crystal & space group & case & method & energy difference ΔE with respect to the unstrained lattice [meV/atom] & ⟨σ$_{∥}$⟩ (tension positive) [GPa] \\
\hline
trigonal ordered Cd$_{0.5}$Zn$_{0.5}$Te & P3m1 & +1% (0001) biaxial strain & DFT-r2SCAN & 1.437 & 0.818 \\